Q: What does r2SCAN+rVV10 give for ScHf4GaSb2 [I4/mcm]?
A: The net magnetization is 0.0 μ_B/atom.

Task: estimate the r2SCAN+rVV10 result for the (110) surface of In3GeO6 [Ia-3].
Answer: surface energy 0.6 J/m^2

Task: estimate the perturbation theory (r2SCAN) result for InAsSe [Pnma].
Answer: high-frequency dielectric constant ε∞ used in the AMSET calculation 9.5

Q: What does r2SCAN give for LaMgCo [Cmcm]?
A: The mass per unit volume is 5.04 g/cm³, the signed distance to the hull of all other phases (positive above) is 77 meV/atom, the cohesive energy (E_coh) is 3.48 eV atom⁻¹ and the N(EF) is 0.43 per eV per atom.

Q: What does r2SCAN+rVV10 give for Ba2AuP [I41/amd]?
A: The net magnetization is 0.0 μ_B/atom.

Task: estimate the HSE06 result for Cr2IrB6 [Cmcm].
Answer: calculated energy gap 0.0 eV

Task: estimate the Boltzmann equation in PET-MAD, on a structure that the potential relaxed and DFT didn't result for BeSiO3 [Ibam] (temperature: 300).
Answer: wave-like tunneling fraction of κL at 300 K from the Boltzmann transport equation with a machine learning potential 1.96 %, proportion of heat-carrying phonon scattering due to 4-phonon interactions at 300 K (Peierls-Boltzmann equation, machine-learning force field) 8.7 %, κ-weighted median phonon MFP (MLIP, BTE, 300 K) 90.7 nm, aa component of the lattice thermal conductivity tensor at 300 K (phonon Boltzmann equation, ML interatomic potential) 32.01 W/m-K, MLIP-BTE κl ∥ b at 300 K 22.27 W/m-K and MLIP-based BTE lattice thermal conductivity along c at 300 K 27.44 W/m-K

Q: What does r2SCAN+rVV10 give for Nb5SiSb2 [Cmcm]?
A: The mass per unit volume is 8.29 g/cm³, the signed distance to the hull of all other phases (positive above) is 178 meV/atom, the cohesive energy (E_coh) is 5.87 eV atom⁻¹ and the N(EF) is 0.57 per eV per atom.

Task: estimate the r2SCAN result for cobalt monogermanide [P-62m].
Answer: compression modulus 176 GPa

Q: What does r2SCAN give for the (001) facet of ordered Hf1.5Zr0.5B3 [Amm2]?
A: The surface energy is 2.2 J/m^2.

Q: What does HSE06 give for NaLiZn4In2Te8 [P-4]?
A: The calculated energy gap is 1.6 eV.

Q: What does Boltzmann equation in r2SCAN give for Cs4RbSiBiAs2 [P21/m] (temperature: 300)?
A: The average lattice thermal conductivity at 300 K (r2SCAN) is 0.23 W/m-K, the lattice thermal conductivity along the least conductive direction at 300 K (BTE, r2SCAN) is 0.16 W/m-K, the ratio of maximum to minimum directional lattice thermal conductivity at 300 K from the Boltzmann transport equation with the r2SCAN functional is 1.82, the r2SCAN Boltzmann-equation mean phonon linewidth relative to frequency at 300 K is 5.67 % and the wave-like tunneling fraction of the lattice thermal conductivity at 300 K from the Boltzmann transport equation with r2SCAN is 40.63 %.